Computed values

Within transition-state theory on optB88-vdW//r²SCAN+rVV10, dicarbonyl(methylcyclopentadienyl)(nitrosyl)molybdenum adsorbed on a-SiO$_2$ slab with 4.1 surface OH per nm² (surface cell area 1.45 nm², p = 10 Pa) (remark: not checked against measurements; one patch of a glass that a learned potential made; the slab has a lower form) is found to have a log10 of the equilibrium fractional coverage by the intact molecule, ignoring reactions (250 °C) of -2.6.

Within transition-state theory on r²SCAN+rVV10, RuO4 adsorbed on a full inhibitor layer of 2,2,6,6-tetramethyl-3,5-heptanedione (enol) (bound by Hthd → C11H19O2* + ½ H2; 1.9 per nm²) on clean Ru(0001) (surface cell area 1.57 nm², p = 10 Pa) (remark: not checked against measurements; the adsorbed precursor is ionized, so this holds only at about one per cell; with estimated vibrations) is found to have a log10 of the equilibrium fractional coverage by the intact molecule, ignoring reactions (250 °C) of -2.0.